{"compound": "post-perovskite NaZnF3", "space_group": "Cmcm", "system": "neutral F vacancy (site 2 of 2), 30-atom cell, from the pure elements", "method": "HSE06", "remark": "doubtful: it includes the strain energy of another functional's geometry", "energy of formation [eV]": 5.71}
{"compound": "Sr2LuNbO6 double perovskite", "system": "neutral V_Lu defect, 40-atom cell, from the pure elements", "method": "r2SCAN+D3(BJ)-ATM", "energy of formation [eV]": 14.25}